First-principles data

At the LAK level, interstitial O in a stack of orthorhombic Hf0.5Zr0.5O2 between W(001) electrodes with 6.0 more O per nm² (interface 2, outermost electrode plane, sheet density 7.5×10¹³ cm⁻²) (remark: one site in one model; includes a wider rearrangement of the stack; not checked against measurements) shows a formation energy at the electrode's Fermi level (against O2 molecules) of -2.90 eV.
According to r2SCAN with HSE06 band edges, the B_{i} defect in Si (chemical potentials referenced to the elemental phases) (remark: a lower state may be missing; the guest may have taken a host atom's site; not checked against measurements) has a formation energy with Fermi level in mid gap of 3.48 eV and a most stable charge with Fermi level in mid gap of 1 e.
At the ωB97M-V//ωB97X-D3(BJ) level, the electron-induced ion-pair dissociation of gaseous RhF2(NH2) into NH2⁺ and RhF2⁻ (remark: not checked against measurements; a ground state's spin is unsure) shows a thermochemical threshold energy at 0 K of 10.39 eV.
According to RPBE//r2SCAN+rVV10, the reaction HfCp(OMe)3 → Hf(C5H5)(OMe)2* + OMe* (HfCp(OMe)3 = (cyclopentadienyl)trimethoxohafnium) on bare (110) face of molybdenum (slab cell with a surface area of 1.12 nm²) (remark: r2SCAN+rVV10 missed its lab check on barriers) has an activation barrier (from the adsorbed state) of 0.53 eV and a transition-state energy (relative to the separated reactants) of 0.13 eV.
According to r2SCAN-D4/SMD//B3LYP-D4, aqueous-phase scission of the indium–oxygen bond in In(OH)2(H2O)-OIn(OH)2(H2O) (a molecular model for In2O3) by H3PO4 (3 extra explicit H2O, [etchant] = 1 M, incoming ligand coordinates to the metal first) (remark: this method missed its lab check; includes the metal's uptake of water; the metal may hold too few waters; forms with a further bridge, which can be much lower, were left out) has a Gibbs energy of the reactant complex relative to the separated reactants (25 °C) of -93.2 kJ/mol, a Gibbs energy of the first transition state relative to the separated reactants (In-O forms, 25 °C) of -71.7 kJ/mol, a Gibbs energy of the first intermediate relative to the separated reactants (with the bond whole and a new group other than water on the metal, 25 °C) of -87.1 kJ/mol, a Gibbs energy of the second intermediate relative to the separated reactants (with the bond whole and a new group other than water on the metal, 25 °C) of -106.7 kJ/mol, a Gibbs energy of the third transition state relative to the separated reactants (In-O forms, 25 °C) of -93.0 kJ/mol and a Gibbs energy of the third intermediate relative to the separated reactants (with the bond whole and a new group other than water on the metal, 25 °C) of -115.8 kJ/mol.
At the ωB97M-V//PBE0-D3(BJ) level, the gas-phase reaction WF3 → WF2 + F (remark: spin-orbit coupling is treated only roughly; a ground state's spin is unsure) shows a bond dissociation enthalpy at 298 K of 514.7 kJ/mol, a Gibbs energy of reaction at 298 K and 1 bar of 482 kJ/mol, a Gibbs energy of reaction at 500 K and 1 bar of 460 kJ/mol and a Gibbs energy of reaction at 700 K and 1 bar of 439 kJ/mol.
According to PBEsol on r2SCAN geometries, shear displacement of 1/2[1-10] across the (110) slip plane in BN (F-43m, cubic) (remark: not checked against measurements) has a unstable stacking fault energy (relaxed only along the normal) of 8529 mJ/m².
At the PBEsol level, substitutional N (N_Pt) in the off-centre configuration in PtSi (Pnma, orthorhombic) (remark: the crystal distorts easily, so it may depend on the cell) shows a relaxation volume (192-site supercell) of -2.6 Å³, a distance from the defect atom to the nearest Si atom of 1.73 Å, a displacement of the N defect atom from the center of its site of 1.23 Å and a Bader charge of the N defect atom of -2.28 e.